Computed values

[HSE06 on r2SCAN geometries] underdense amorphous InGaZnO4 of density 5.53 g/cm³, O atom (neighbours Zn at 2.05 Å (which has 4 O), In at 2.12 Å (5 O), In at 2.18 Å (3 O), In at 2.22 Å (6 O); 2.9 Å from the defect) at an O vacancy holding one H (charge 0; as H on metal; the missing O was bonded to 3 In and 1 Ga; nearest metals Ga at 1.9 Å, In at 2.3 Å, In at 2.5 Å, In at 2.8 Å and In at 2.9 Å) (remark: not checked against measurements; a learned potential made the glass; this form is never the stable one in HSE06): ¹⁷O a_iso = -51.9 MHz, oxygen-17 principal hyperfine parameter A of smallest magnitude = -39.5 MHz, principal ¹⁷O hyperfine coupling constant of intermediate magnitude = -39.9 MHz, largest-magnitude principal component of the oxygen-17 hyperfine interaction = -76.4 MHz